Relaxed structures from a DFT study of interstitial C near the interface of SiO2 on 4H-SiC(11-20)

They can include metastable forms and reference structures, such as a clean host or a free molecule. Learned potentials proposed many of the starting structures, and made any amorphous part.

A periodic cell (C81H4O57Si106, charge +1, net moment 1 μB), relaxed in r2SCAN:
248
Lattice="10.6618 0 0 0 10.0772 0 0.455 0.5969 26.1351" pbc="T T T"
C 8.12 2.111 0.519
Si 2.887 0.189 0.639
C 2.841 2.088 0.582
C 6.461 9.513 0.602
Si 8.151 0.218 0.723
Si 4.586 5.183 0.723
C 4.565 7.072 0.655
Si 6.358 7.622 0.674
C 1.115 9.564 0.726
Si 1.035 2.639 0.761
Si 6.343 2.722 0.766
C 0.949 4.531 0.782
C 6.35 4.596 0.818
Si 9.925 5.305 0.812
C 10.05 7.183 0.77
Si 1.166 7.655 0.88
Si 9.03 2.716 2.146
Si 0.139 0.173 2.249
Si 5.484 0.153 2.17
Si 3.713 2.677 2.196
C 3.696 4.56 2.242
C 7.277 7.103 2.231
C 3.704 9.618 2.202
C 9.037 9.652 2.236
C 0.14 2.046 2.251
C 5.477 2.04 2.256
C 9.035 4.604 2.285
Si 1.924 5.166 2.292
Si 7.256 5.216 2.319
Si 3.739 7.714 2.252
Si 9.041 7.766 2.27
C 1.987 7.056 2.357
C 2.81 2.061 3.74
C 8.147 2.082 3.723
C 6.375 9.614 3.729
Si 2.822 0.171 3.761
Si 8.144 0.193 3.776
Si 1.03 2.68 3.8
Si 6.364 2.681 3.792
C 1.031 4.565 3.816
C 6.36 4.57 3.818
Si 4.589 5.199 3.794
Si 9.921 5.206 3.823
C 4.619 7.1 3.775
C 9.928 7.11 3.79
Si 1.046 7.721 3.836
Si 6.388 7.73 3.78
C 1.045 9.608 3.761
Si 0.146 0.17 5.32
Si 5.478 0.168 5.297
C 0.142 2.06 5.323
C 5.477 2.059 5.317
Si 3.699 2.684 5.304
Si 9.029 2.692 5.304
C 3.699 4.574 5.321
C 9.029 4.578 5.338
Si 1.925 5.201 5.35
Si 7.253 5.206 5.349
C 1.933 7.098 5.347
C 7.263 7.103 5.316
Si 3.71 7.724 5.319
Si 9.033 7.732 5.333
C 3.703 9.613 5.295
C 9.028 9.623 5.306
Si 2.811 0.168 6.848
C 2.807 2.062 6.836
C 8.138 2.066 6.84
C 4.595 7.1 6.846
C 6.363 9.615 6.836
Si 8.139 0.172 6.854
Si 1.03 2.686 6.873
Si 6.361 2.686 6.866
C 1.034 4.574 6.875
C 6.364 4.575 6.872
Si 4.59 5.205 6.867
Si 9.921 5.208 6.876
C 9.925 7.105 6.859
Si 1.039 7.727 6.879
Si 6.369 7.727 6.857
C 1.033 9.615 6.851
C 5.469 2.063 8.398
C 10.799 2.066 8.408
Si 3.692 2.686 8.387
Si 9.023 2.69 8.396
C 3.699 4.574 8.396
C 9.03 4.578 8.399
Si 1.925 5.207 8.416
Si 7.255 5.208 8.409
C 1.928 7.103 8.403
C 7.259 7.103 8.386
Si 3.704 7.725 8.387
Si 9.033 7.73 8.401
C 3.695 9.613 8.381
C 9.024 9.618 8.386
Si 5.47 10.246 8.389
Si 10.8 10.249 8.401
C 2.796 2.058 9.909
C 8.129 2.066 9.929
Si 6.353 2.688 9.95
C 1.037 4.577 9.95
C 6.368 4.576 9.942
Si 4.592 5.204 9.939
Si 9.924 5.209 9.937
C 4.598 7.098 9.906
C 9.93 7.104 9.928
Si 1.039 7.73 9.943
Si 6.373 7.728 9.926
C 1.021 9.622 9.937
C 6.354 9.617 9.924
Si 2.799 10.243 9.928
Si 8.131 10.248 9.93
Si 1.022 2.69 9.961
Si 3.676 2.681 11.447
C 7.286 7.105 11.45
Si 3.71 7.714 11.44
C 5.452 2.067 11.489
C 10.78 2.081 11.518
Si 9.01 2.692 11.473
C 3.702 4.563 11.469
C 9.04 4.58 11.465
Si 1.936 5.211 11.491
Si 7.263 5.208 11.478
C 1.935 7.105 11.467
Si 9.056 7.736 11.472
C 3.684 9.604 11.462
C 9.013 9.623 11.462
Si 5.449 10.253 11.467
Si 10.789 10.259 11.485
C 2.741 2.036 12.923
C 4.653 7.037 12.908
C 8.09 2.049 13.001
C 6.383 4.572 13.03
Si 4.602 5.16 13.016
Si 9.954 5.232 12.985
C 9.957 7.115 13.014
Si 1.076 7.745 13.022
Si 6.388 7.74 12.963
C 1.003 9.621 13.018
C 6.31 9.631 12.997
Si 2.769 10.234 13
Si 8.088 10.229 12.999
Si 1.024 2.727 13.074
Si 6.336 2.69 13.051
C 1.085 4.623 13.06
Si 3.858 7.681 14.406
Si 3.57 2.595 14.452
Si 8.977 2.733 14.451
C 9.04 4.612 14.491
Si 7.289 5.301 14.511
C 2.076 7.208 14.54
C 7.265 7.16 14.508
Si 9.024 7.703 14.542
C 3.725 9.523 14.49
C 8.991 9.559 14.478
Si 10.699 10.221 14.522
C 5.359 2.042 14.579
C 10.722 2.038 14.595
C 3.726 4.5 14.597
Si 1.994 5.328 14.613
Si 5.452 10.224 14.593
H 8.499 9.938 15.382
H 2.868 2.081 15.642
O 4.757 7.259 15.741
O 0.963 5.056 15.841
O 3.063 9.479 15.816
O 6.201 9.464 15.846
O 5.467 2.697 15.894
O 6.434 5.009 15.874
Si 10.017 5.312 15.933
O 9.701 6.923 15.868
O 0.562 9.473 15.875
O 8.447 2.337 15.969
O 0.338 2.429 16.005
Si 4.985 4.29 15.999
Si 6.293 7.816 15.973
Si 1.784 8.412 15.965
Si 9.68 2.798 16.95
O 9.602 4.417 17.235
O 4.335 4.628 17.428
O 6.933 7.475 17.428
O 1.648 7.61 17.35
O 9.668 2.041 18.345
Si 1.707 7.806 18.945
Si 7.14 8.121 18.906
Si 4.524 4.299 18.988
O 8.584 8.869 18.982
O 5.838 9.062 19.134
O 3.281 8.049 19.233
O 3.96 2.841 19.304
O 6.093 4.323 19.354
O 0.61 8.935 19.353
O 3.707 10.448 19.618
O 1.364 6.486 19.827
Si 4.392 9.034 19.848
Si 9.291 2.101 19.908
O 3.733 5.354 19.899
Si 9.813 9.21 19.997
O 7.736 2.434 20.143
O 7.149 7.07 20.129
Si 3.271 1.753 20.242
O 1.679 1.993 20.243
O 9.657 0.655 20.49
Si 6.851 3.681 20.629
O 10.133 3.214 20.722
Si 2.438 5.728 20.782
Si 0.963 3.003 21.279
O 7.709 4.85 21.326
O 1.726 4.418 21.384
O 9.705 8.38 21.382
O 4.595 8.655 21.412
Si 7.105 6.323 21.555
O 5.785 3.233 21.74
O 3.683 1.778 21.809
O 2.966 6.644 22.022
O 5.588 6.317 22.134
Si 4.378 7.368 22.364
Si 4.977 2.201 22.651
O 8.002 7.004 22.715
O 0.994 2.35 22.771
Si 8.924 8.314 22.775
O 5.889 0.92 22.978
O 8.018 9.589 23.155
Si 7.186 0.677 23.897
O 8.093 2.025 23.925
O 4.415 7.891 23.901
O 4.538 2.889 24.039
O 10.028 8.111 23.969
Si 0.863 3.179 24.14
O 10.04 3.81 24.052
O 2.235 4.049 24.344
O 7.596 4.565 24.439
O 1.491 10.296 24.392
Si 8.651 3.309 24.735
Si 3.652 3.676 25.11
Si 4 8.346 25.374
Si 10.143 8.768 25.407
O 6.519 10.465 25.373
O 4.332 5.099 25.534
Si 7.78 5.79 25.512
O 7.502 7.43 25.485
C 1.119 10.029 25.49
O 3.937 9.988 25.52
O 0.762 2.482 25.618
O 9.281 10.123 25.552
H 6.03 2.881 25.736
O 9.39 5.646 25.698
O 2.467 7.796 25.678
H 1.914 5.527 26.037

A periodic cell (C81H4O57Si106, charge -2), relaxed in r2SCAN:
248
Lattice="10.6618 0 0 0 10.0772 0 0.455 0.5969 26.1351" pbc="T T T"
C 8.09 2.068 0.539
C 2.843 2.064 0.637
Si 2.822 0.157 0.661
Si 8.117 0.17 0.678
Si 4.568 5.157 0.689
C 4.565 7.055 0.652
C 10.037 7.226 0.72
Si 6.36 7.59 0.668
C 6.389 9.486 0.65
Si 1.037 2.7 0.843
Si 6.339 2.69 0.783
C 0.986 4.579 0.811
C 6.352 4.565 0.799
Si 9.96 5.355 0.769
Si 1.155 7.75 0.792
C 1.119 9.597 0.761
Si 9.045 2.716 2.128
Si 5.458 0.142 2.181
Si 0.173 0.207 2.238
Si 3.71 2.67 2.206
C 3.705 4.562 2.249
C 7.284 7.094 2.23
Si 3.72 7.721 2.238
Si 9.066 7.771 2.221
C 3.698 9.618 2.228
C 9.047 9.658 2.205
C 5.473 2.034 2.288
C 0.143 2.087 2.343
C 9.046 4.616 2.256
Si 1.937 5.215 2.288
Si 7.267 5.211 2.293
C 1.97 7.088 2.332
Si 8.155 0.193 3.741
C 8.155 2.088 3.732
C 6.383 9.614 3.737
Si 2.813 0.175 3.759
C 2.813 2.068 3.772
Si 1.032 2.701 3.831
Si 6.375 2.681 3.788
C 1.042 4.587 3.829
C 6.37 4.573 3.816
Si 4.599 5.206 3.777
Si 9.929 5.22 3.792
C 4.619 7.103 3.778
C 9.93 7.122 3.784
Si 1.049 7.741 3.808
Si 6.393 7.732 3.757
C 1.039 9.624 3.801
Si 0.152 0.177 5.323
Si 5.489 0.172 5.286
C 5.487 2.066 5.332
Si 3.708 2.691 5.302
Si 9.04 2.699 5.291
C 3.709 4.582 5.326
C 9.039 4.588 5.333
Si 1.935 5.22 5.339
Si 7.263 5.216 5.33
C 1.939 7.113 5.348
C 7.268 7.111 5.316
Si 3.715 7.734 5.307
Si 9.043 7.746 5.308
C 3.71 9.622 5.309
C 9.032 9.634 5.306
C 0.151 2.071 5.363
Si 2.818 0.175 6.844
Si 8.149 0.182 6.837
C 8.149 2.076 6.848
Si 6.377 7.737 6.843
C 6.372 9.625 6.844
C 2.818 2.072 6.852
Si 1.04 2.699 6.877
Si 6.372 2.694 6.858
C 1.045 4.588 6.883
C 6.374 4.584 6.873
Si 4.599 5.216 6.854
Si 9.93 5.222 6.858
C 4.602 7.11 6.851
C 9.93 7.118 6.86
Si 1.046 7.742 6.864
C 1.038 9.628 6.873
C 0.148 2.078 8.424
C 5.481 2.073 8.406
Si 3.704 2.696 8.382
Si 9.035 2.701 8.386
C 3.71 4.586 8.401
C 9.041 4.59 8.399
Si 1.935 5.222 8.407
Si 7.266 5.22 8.396
C 1.935 7.117 8.408
C 7.267 7.115 8.389
Si 3.712 7.738 8.377
Si 9.043 7.743 8.388
C 3.705 9.624 8.391
C 9.032 9.631 8.391
Si 0.149 10.261 8.399
Si 5.481 10.255 8.381
C 2.809 2.071 9.918
C 8.141 2.079 9.933
Si 6.365 2.7 9.941
C 6.38 4.59 9.944
Si 4.603 5.218 9.931
Si 9.934 5.224 9.925
C 4.607 7.111 9.911
C 9.938 7.119 9.931
Si 1.049 7.745 9.935
Si 6.383 7.742 9.917
C 1.031 9.635 9.947
C 6.364 9.631 9.931
Si 2.81 10.254 9.923
Si 8.143 10.259 9.922
Si 1.034 2.703 9.957
C 1.048 4.591 9.955
Si 3.688 2.695 11.442
Si 3.72 7.729 11.434
C 5.464 2.082 11.492
C 10.793 2.095 11.521
Si 9.022 2.706 11.465
C 3.714 4.578 11.473
C 9.053 4.595 11.466
Si 1.947 5.227 11.484
Si 7.275 5.224 11.47
C 1.944 7.119 11.471
C 7.295 7.12 11.453
Si 9.066 7.752 11.464
C 3.695 9.619 11.469
C 9.024 9.638 11.467
Si 5.461 10.266 11.463
Si 10.8 10.272 11.48
C 2.755 2.053 12.926
C 4.664 7.054 12.911
C 8.1 2.064 13
Si 6.347 2.705 13.045
C 6.394 4.588 13.031
Si 4.613 5.177 13.014
Si 9.966 5.249 12.978
C 9.967 7.131 13.016
Si 1.088 7.762 13.018
Si 6.4 7.757 12.961
C 1.015 9.636 13.021
C 6.323 9.646 13
Si 8.1 10.242 12.996
Si 2.782 10.25 12.998
Si 1.037 2.743 13.063
C 1.098 4.64 13.062
Si 3.583 2.615 14.45
Si 8.992 2.751 14.44
Si 3.869 7.701 14.405
C 9.051 4.63 14.488
Si 7.299 5.319 14.509
C 2.088 7.229 14.543
C 7.274 7.179 14.515
Si 9.034 7.72 14.539
C 3.735 9.543 14.491
C 9.003 9.576 14.481
Si 10.712 10.237 14.514
C 5.371 2.06 14.573
C 10.736 2.056 14.578
C 3.74 4.518 14.604
Si 2.007 5.347 14.61
Si 5.463 10.243 14.584
H 8.516 9.954 15.387
H 2.89 2.101 15.646
O 4.768 7.283 15.743
O 0.975 5.08 15.84
O 3.08 9.498 15.823
O 6.209 9.49 15.844
O 5.488 2.713 15.89
O 6.449 5.026 15.875
Si 10.028 5.327 15.929
O 9.71 6.938 15.869
O 0.578 9.499 15.873
O 8.471 2.351 15.959
O 0.362 2.456 15.98
Si 5 4.304 16.008
Si 6.303 7.843 15.984
Si 1.797 8.434 15.969
Si 9.709 2.806 16.939
O 9.617 4.426 17.227
O 4.366 4.64 17.441
O 6.931 7.523 17.445
O 1.658 7.64 17.353
O 9.724 2.019 18.305
Si 7.132 8.183 18.93
Si 4.556 4.271 19.002
Si 1.718 7.841 18.955
O 8.574 8.939 18.975
O 5.818 9.126 19.126
O 4.198 2.729 19.227
O 3.308 8.048 19.217
O 0.605 8.963 19.337
O 6.103 4.421 19.409
O 3.581 10.432 19.688
O 1.372 6.525 19.823
Si 9.337 2.146 19.875
O 3.634 5.214 19.903
Si 4.377 9.067 19.87
O 7.776 2.497 20.02
Si 9.812 9.251 20.009
O 1.792 2.301 20.091
O 7.158 7.125 20.138
Si 3.318 1.827 20.228
O 9.693 0.706 20.473
O 10.164 3.289 20.626
Si 6.895 3.696 20.634
Si 2.41 5.751 20.814
Si 0.977 3.095 21.273
O 7.756 4.877 21.298
O 9.677 8.408 21.364
O 4.637 8.666 21.406
O 1.614 4.559 21.497
Si 7.148 6.342 21.561
O 3.726 1.892 21.78
O 5.917 3.143 21.76
O 3.016 6.692 21.984
O 5.621 6.327 22.115
Si 4.423 7.391 22.381
O 1.052 2.236 22.583
Si 5.024 2.177 22.69
O 8.067 6.981 22.709
Si 8.931 8.34 22.8
O 5.78 0.802 23.013
O 7.895 9.544 23.059
O 4.46 7.901 23.904
O 10.046 8.224 23.945
Si 7.09 0.558 23.959
O 7.845 1.977 23.982
O 10.044 3.271 23.969
O 4.659 2.915 24.062
Si 0.884 2.519 24.232
O 2.211 3.602 24.366
O 7.677 4.508 24.418
O 1.253 0.864 24.5
Si 8.646 3.168 24.736
Si 3.634 3.555 25.134
Si 3.994 8.362 25.382
Si 10.228 8.988 25.372
O 8.921 10.009 25.427
O 6.378 10.35 25.418
O 4.264 5.038 25.536
Si 7.834 5.73 25.499
O 7.489 7.358 25.487
O 3.885 9.989 25.511
C 0.882 10.166 25.578
O 9.452 5.575 25.654
O 2.506 7.747 25.668
H 6.007 2.833 25.776
O 0.543 2.652 25.892
H 1.962 5.525 26.051

A periodic cell (C81H4O57Si106, charge +1, net moment 1 μB), relaxed in r2SCAN:
248
Lattice="10.6618 0 0 0 10.0772 0 0.455 0.5969 26.1351" pbc="T T T"
C 8.136 2.109 0.518
C 2.859 2.091 0.594
C 6.472 9.519 0.622
Si 2.931 0.193 0.678
Si 8.173 0.206 0.719
Si 4.602 5.187 0.727
C 4.579 7.076 0.659
C 10.071 7.225 0.708
Si 6.37 7.628 0.678
Si 1.055 2.647 0.777
Si 6.36 2.724 0.773
C 0.965 4.539 0.777
C 6.365 4.598 0.823
Si 9.947 5.333 0.797
C 1.154 9.598 0.806
Si 1.175 7.69 0.875
Si 9.045 2.734 2.145
Si 5.513 0.161 2.188
Si 3.731 2.689 2.207
C 3.71 4.572 2.247
C 7.299 7.116 2.229
Si 9.069 7.784 2.242
C 3.746 9.625 2.225
C 9.067 9.668 2.239
Si 0.165 0.205 2.29
C 5.494 2.049 2.264
C 0.156 2.071 2.266
C 9.057 4.626 2.278
Si 1.938 5.183 2.293
Si 7.275 5.229 2.319
Si 3.755 7.722 2.256
C 1.995 7.075 2.354
C 2.826 2.073 3.748
C 8.166 2.097 3.725
C 6.403 9.624 3.741
Si 2.846 0.182 3.775
Si 8.168 0.205 3.78
Si 1.048 2.7 3.812
Si 6.382 2.693 3.797
C 1.048 4.582 3.82
C 6.378 4.582 3.82
Si 4.607 5.21 3.798
Si 9.938 5.222 3.821
C 4.637 7.109 3.779
C 9.944 7.126 3.778
Si 1.062 7.735 3.84
Si 6.409 7.74 3.782
C 1.067 9.624 3.786
Si 0.166 0.183 5.336
Si 5.5 0.178 5.305
C 0.159 2.073 5.332
C 5.494 2.071 5.322
Si 3.716 2.696 5.311
Si 9.046 2.706 5.307
C 3.715 4.585 5.326
C 9.046 4.592 5.338
C 7.28 7.114 5.318
Si 3.728 7.735 5.324
Si 9.051 7.745 5.328
C 3.724 9.623 5.306
C 9.049 9.636 5.312
Si 1.942 5.215 5.355
Si 7.269 5.218 5.352
C 1.95 7.111 5.351
C 2.822 2.073 6.842
C 8.153 2.077 6.844
C 6.38 9.626 6.843
Si 2.828 0.179 6.856
Si 8.155 0.183 6.858
Si 1.045 2.699 6.88
Si 6.376 2.697 6.871
C 1.048 4.586 6.879
C 6.379 4.586 6.875
Si 4.605 5.216 6.871
Si 9.935 5.22 6.878
C 4.61 7.111 6.85
C 9.94 7.117 6.859
Si 1.054 7.738 6.884
Si 6.385 7.738 6.86
C 1.05 9.627 6.864
C 0.15 2.076 8.414
C 5.483 2.073 8.402
Si 3.705 2.696 8.392
Si 9.036 2.7 8.401
C 3.712 4.584 8.4
C 9.044 4.588 8.402
Si 1.938 5.217 8.421
Si 7.268 5.218 8.414
C 1.941 7.113 8.408
C 7.272 7.113 8.39
Si 3.717 7.735 8.391
Si 9.047 7.74 8.402
C 3.709 9.623 8.389
C 9.038 9.628 8.392
Si 0.152 10.259 8.409
Si 5.485 10.256 8.394
C 2.807 2.067 9.914
C 8.14 2.075 9.934
C 6.379 4.585 9.946
Si 4.603 5.213 9.943
Si 9.935 5.218 9.941
C 4.609 7.106 9.91
C 9.94 7.114 9.932
Si 1.05 7.739 9.947
Si 6.384 7.737 9.929
C 1.032 9.631 9.944
C 6.366 9.626 9.929
Si 2.81 10.252 9.933
Si 8.142 10.257 9.934
Si 1.033 2.699 9.966
Si 6.364 2.697 9.954
C 1.048 4.586 9.954
Si 3.718 7.722 11.441
C 5.461 2.075 11.493
C 10.789 2.089 11.523
Si 3.685 2.689 11.451
Si 9.019 2.7 11.48
C 3.711 4.571 11.473
C 9.049 4.588 11.47
Si 1.944 5.219 11.495
Si 7.272 5.216 11.483
C 1.943 7.113 11.472
C 7.294 7.113 11.453
Si 9.064 7.744 11.476
C 3.693 9.612 11.468
C 9.022 9.631 11.468
Si 5.458 10.261 11.471
Si 10.797 10.267 11.491
C 2.748 2.043 12.926
C 4.66 7.044 12.909
C 8.098 2.056 13.01
C 6.39 4.579 13.035
Si 4.609 5.167 13.021
Si 9.959 5.239 12.991
C 9.962 7.121 13.019
Si 6.394 7.747 12.964
Si 1.081 7.752 13.025
C 1.009 9.628 13.024
C 6.317 9.638 13.001
Si 2.775 10.242 13.004
Si 8.095 10.236 13.004
Si 1.031 2.734 13.079
Si 6.344 2.697 13.056
C 1.091 4.63 13.064
Si 3.857 7.688 14.402
Si 3.576 2.601 14.454
Si 8.985 2.738 14.463
C 9.043 4.618 14.5
Si 7.29 5.305 14.519
C 2.078 7.214 14.541
C 7.268 7.165 14.509
Si 9.027 7.709 14.547
C 3.728 9.53 14.493
C 8.996 9.565 14.484
Si 10.705 10.227 14.528
C 5.365 2.048 14.582
C 10.731 2.045 14.603
C 3.73 4.506 14.601
Si 1.999 5.333 14.616
Si 5.455 10.23 14.594
H 8.504 9.945 15.388
H 2.875 2.085 15.645
O 4.751 7.261 15.736
O 0.968 5.063 15.845
O 3.067 9.482 15.821
O 6.201 9.467 15.847
O 5.471 2.701 15.898
O 6.43 5.016 15.881
Si 10.022 5.318 15.939
O 9.703 6.929 15.875
O 0.568 9.477 15.881
O 8.462 2.341 15.985
O 0.351 2.433 16.013
Si 4.982 4.293 16.007
Si 6.284 7.819 15.964
Si 1.787 8.414 15.968
Si 9.697 2.803 16.963
O 9.612 4.423 17.244
O 1.642 7.603 17.347
O 4.312 4.611 17.434
O 6.901 7.465 17.42
O 9.702 2.053 18.364
Si 1.669 7.75 18.947
Si 7.076 8.11 18.896
Si 4.487 4.241 18.987
O 8.524 8.846 18.984
O 5.773 9.057 19.12
O 3.986 2.746 19.264
O 3.246 7.965 19.265
O 6.054 4.301 19.355
O 0.56 8.865 19.363
O 3.586 10.374 19.638
O 1.314 6.415 19.804
Si 9.282 2.067 19.918
O 3.649 5.232 19.929
Si 4.337 8.99 19.855
Si 9.762 9.159 19.996
O 7.724 2.415 20.11
O 7.046 7.039 20.097
Si 3.251 1.718 20.237
O 1.669 2.02 20.251
O 9.634 0.61 20.478
Si 6.836 3.652 20.613
O 10.095 3.149 20.799
Si 2.37 5.683 20.798
Si 0.937 2.968 21.329
O 7.672 4.842 21.303
O 9.617 8.32 21.372
O 4.571 8.623 21.417
O 1.641 4.412 21.467
Si 6.995 6.287 21.517
O 5.791 3.19 21.735
O 3.681 1.754 21.799
O 2.891 6.644 22.008
O 5.474 6.232 22.084
Si 4.318 7.334 22.36
Si 4.968 2.181 22.652
O 7.816 7.023 22.688
O 1.016 2.279 22.814
Si 8.813 8.269 22.753
O 5.868 0.9 23.005
O 8.009 9.602 23.153
Si 7.178 0.679 23.913
O 8.084 2.028 23.927
O 4.395 7.86 23.897
O 4.529 2.888 24.03
O 9.861 7.948 23.954
O 10.055 3.791 24.058
Si 0.872 3.16 24.151
O 2.236 4.031 24.369
O 7.61 4.57 24.438
Si 8.654 3.306 24.74
O 0.843 9.726 24.698
Si 3.667 3.672 25.122
Si 10.138 8.753 25.288
Si 4.01 8.339 25.377
O 6.523 10.476 25.395
O 4.344 5.099 25.537
Si 7.79 5.792 25.515
O 7.496 7.426 25.49
O 3.936 9.984 25.527
O 0.761 2.452 25.635
O 9.276 10.087 25.564
C 1.4 10.421 25.569
H 6.04 2.89 25.742
O 9.399 5.639 25.701
O 2.48 7.809 25.689
H 1.939 5.535 26.039

A periodic cell (C81H4O57Si106), relaxed in r2SCAN:
248
Lattice="10.6618 0 0 0 10.0772 0 0.455 0.5969 26.1351" pbc="T T T"
Si 2.825 0.201 0.531
C 8.128 2.115 0.514
C 2.834 2.111 0.593
C 6.493 9.516 0.604
Si 8.193 0.211 0.708
Si 4.601 5.179 0.736
C 4.59 7.052 0.677
C 10.068 7.231 0.698
Si 6.371 7.624 0.667
Si 1.037 2.671 0.792
Si 6.356 2.721 0.77
C 0.961 4.559 0.791
C 6.365 4.591 0.824
Si 9.943 5.354 0.786
C 1.108 9.571 0.846
Si 1.164 7.71 0.895
Si 9.042 2.739 2.139
Si 5.489 0.155 2.159
Si 3.716 2.68 2.194
C 7.299 7.119 2.224
Si 3.749 7.745 2.245
Si 9.072 7.793 2.221
C 3.726 9.64 2.174
C 9.063 9.677 2.243
Si 0.176 0.199 2.279
C 5.485 2.047 2.259
C 0.147 2.076 2.281
C 3.705 4.566 2.253
C 9.053 4.633 2.274
Si 1.937 5.195 2.295
Si 7.274 5.233 2.313
C 1.997 7.078 2.367
Si 2.845 0.178 3.735
C 2.819 2.072 3.747
C 8.157 2.101 3.724
C 6.394 9.629 3.73
Si 8.16 0.207 3.766
Si 1.042 2.7 3.809
Si 6.374 2.693 3.784
C 1.044 4.584 3.824
C 6.373 4.585 3.818
Si 4.602 5.215 3.789
Si 9.936 5.229 3.811
C 4.633 7.115 3.776
C 9.941 7.131 3.774
Si 1.061 7.743 3.836
Si 6.404 7.746 3.768
C 1.063 9.629 3.798
Si 0.164 0.185 5.329
Si 5.493 0.179 5.287
C 0.152 2.077 5.336
C 5.488 2.072 5.319
Si 3.709 2.695 5.298
Si 9.04 2.708 5.297
C 3.711 4.587 5.324
C 9.042 4.596 5.335
Si 1.938 5.219 5.348
Si 7.265 5.221 5.341
C 7.277 7.118 5.313
Si 3.726 7.74 5.312
Si 9.048 7.749 5.316
C 3.719 9.627 5.294
C 9.044 9.64 5.309
C 1.947 7.114 5.355
Si 2.824 0.18 6.84
Si 8.152 0.185 6.847
C 2.818 2.075 6.839
C 8.149 2.08 6.842
C 4.607 7.113 6.848
Si 6.382 7.74 6.848
C 6.376 9.628 6.837
Si 1.04 2.701 6.873
Si 6.371 2.699 6.86
C 1.045 4.589 6.879
C 6.375 4.588 6.872
Si 4.601 5.218 6.861
Si 9.932 5.223 6.868
C 9.936 7.12 6.856
Si 1.052 7.741 6.877
C 1.046 9.629 6.866
C 0.146 2.078 8.414
C 5.479 2.075 8.399
Si 3.701 2.697 8.382
Si 9.033 2.702 8.392
C 3.71 4.586 8.398
C 9.041 4.59 8.399
Si 1.935 5.219 8.414
Si 7.265 5.22 8.404
C 1.939 7.115 8.408
C 7.27 7.115 8.386
Si 3.715 7.737 8.382
Si 9.044 7.742 8.393
C 3.706 9.625 8.383
C 9.035 9.631 8.389
Si 0.15 10.261 8.402
Si 5.482 10.257 8.382
C 2.805 2.069 9.91
C 8.137 2.076 9.931
Si 6.361 2.698 9.945
C 6.376 4.587 9.942
Si 4.601 5.214 9.935
Si 9.933 5.22 9.933
C 4.608 7.108 9.907
C 9.938 7.115 9.929
Si 1.048 7.741 9.941
Si 6.382 7.738 9.92
C 1.03 9.632 9.943
C 6.363 9.628 9.925
Si 2.809 10.253 9.923
Si 8.14 10.258 9.926
Si 1.03 2.701 9.96
C 1.045 4.588 9.953
Si 3.682 2.689 11.444
C 7.293 7.114 11.449
Si 3.717 7.723 11.435
C 5.459 2.076 11.489
C 10.787 2.09 11.522
Si 9.017 2.701 11.473
C 3.709 4.572 11.47
C 9.048 4.589 11.466
Si 1.942 5.22 11.489
Si 7.27 5.217 11.475
C 1.942 7.114 11.47
Si 9.063 7.745 11.468
C 3.692 9.613 11.463
C 9.02 9.632 11.464
Si 5.457 10.261 11.463
Si 10.796 10.268 11.485
C 2.747 2.044 12.922
C 4.659 7.045 12.906
C 8.097 2.057 13.006
Si 6.343 2.697 13.048
C 6.389 4.579 13.03
Si 4.607 5.167 13.015
Si 9.958 5.24 12.984
C 9.962 7.122 13.015
Si 6.394 7.747 12.959
Si 1.081 7.752 13.021
C 1.008 9.629 13.022
C 6.316 9.638 12.996
Si 2.774 10.242 12.998
Si 8.095 10.236 12.998
Si 1.029 2.734 13.075
C 1.09 4.631 13.061
Si 3.576 2.601 14.448
Si 3.858 7.688 14.399
Si 8.983 2.739 14.458
C 9.042 4.618 14.494
Si 7.29 5.306 14.513
C 2.079 7.214 14.54
C 7.267 7.166 14.507
Si 9.027 7.71 14.541
C 3.727 9.53 14.488
C 8.996 9.566 14.48
Si 10.706 10.226 14.525
C 5.364 2.047 14.575
C 10.729 2.045 14.602
C 3.731 4.505 14.598
Si 1.998 5.333 14.611
Si 5.455 10.23 14.587
H 8.503 9.944 15.384
H 2.877 2.087 15.641
O 4.753 7.264 15.735
O 0.967 5.062 15.84
O 3.066 9.484 15.817
O 6.201 9.47 15.843
O 5.475 2.699 15.891
O 6.431 5.015 15.876
Si 10.021 5.318 15.932
O 9.704 6.929 15.869
O 0.567 9.475 15.879
O 8.457 2.344 15.98
O 0.346 2.433 16.013
Si 4.984 4.29 16.004
Si 6.287 7.821 15.965
Si 1.789 8.414 15.968
Si 9.69 2.805 16.963
O 9.609 4.426 17.237
O 1.652 7.604 17.349
O 4.322 4.603 17.433
O 6.908 7.471 17.42
O 9.685 2.058 18.362
Si 7.096 8.103 18.906
Si 4.497 4.241 18.99
Si 1.683 7.755 18.952
O 8.541 8.845 18.981
O 5.792 9.042 19.139
O 3.952 2.765 19.275
O 6.066 4.277 19.349
O 3.256 7.987 19.262
O 0.571 8.869 19.358
O 3.635 10.388 19.652
O 1.334 6.418 19.806
Si 9.286 2.071 19.925
O 3.679 5.264 19.912
Si 4.355 8.99 19.877
Si 9.775 9.159 20.003
O 7.728 2.408 20.13
O 7.085 7.027 20.099
Si 3.253 1.717 20.259
O 1.663 1.978 20.272
O 9.645 0.612 20.473
Si 6.838 3.65 20.626
O 10.111 3.154 20.788
Si 2.394 5.675 20.794
Si 0.945 2.951 21.343
O 7.689 4.836 21.302
O 1.676 4.386 21.431
O 9.639 8.324 21.374
O 4.575 8.611 21.435
Si 7.037 6.29 21.533
O 5.777 3.207 21.735
O 3.683 1.765 21.814
O 2.916 6.621 22.01
O 5.513 6.238 22.084
Si 4.338 7.316 22.38
Si 4.97 2.193 22.672
O 7.876 7.02 22.693
O 1.008 2.28 22.827
Si 8.854 8.286 22.777
O 5.883 0.916 22.995
O 8.013 9.61 23.127
Si 7.199 0.691 23.901
O 8.092 2.047 23.899
O 4.406 7.806 23.917
O 4.531 2.904 24.041
O 10.041 3.803 24.011
O 9.915 8.02 23.965
Si 0.854 3.158 24.174
O 2.226 4.027 24.358
O 7.599 4.575 24.43
Si 8.656 3.319 24.73
O 0.977 9.751 24.716
Si 3.646 3.675 25.133
Si 10.276 8.857 25.275
Si 4.024 8.303 25.4
O 6.566 10.494 25.38
O 4.338 5.1 25.542
Si 7.785 5.79 25.515
O 7.477 7.415 25.474
O 4.054 9.924 25.541
O 9.336 10.145 25.549
C 1.612 10.52 25.56
O 0.673 2.545 25.679
H 6.034 2.891 25.74
O 9.394 5.627 25.695
O 2.493 7.794 25.726
H 1.941 5.547 26.053
